{"formula": "In-Ga-Zn oxide (amorphous, 1:1:2 metal atomic ratio)", "case": "O atom (bonded to 1 In, 1 Ga and 2 Zn at 1.95 to 2.16 Å), undefected host, quenched structure no. 2", "xc": "HSE06 on r2SCAN geometries", "remark": "such values missed their lab check; a learned potential made the glass", "oxygen-17 quadrupolar coupling C_Q [MHz]": -2.52}
{"formula": "amorphous In-Ga-Zn oxide (In:Ga:Zn = 1:2:1)", "case": "O atom (bonded to 1 In, 2 Ga and 1 Zn at 1.91 to 2.28 Å), defect-free, quenched sample 1", "xc": "HSE06 on r2SCAN geometries", "remark": "such values missed their lab check; a learned potential made the glass", "oxygen-17 quadrupolar coupling C_Q [MHz]": 2.29}